Q: What does GGA-PBEsol give for the (10-10) surface of hexagonal-diamond Ge (P63/mmc) (6.9 Å film, hydrogen-capped)?
A: The distance between the film's outermost nuclei other than H is 4.527 Å and the shortest distance between two atoms other than H is 2.443 Å.

Q: What does GGA-PBEsol give for a (101̄1) slab of rhombohedral ordered Si₀.₅Sn₀.₅ (#166) (H-passivated thin film, t = 3.6 Å)?
A: The distance between the film's outermost nuclei other than H is 2.268 Å and the shortest distance between two atoms other than H is 2.420 Å.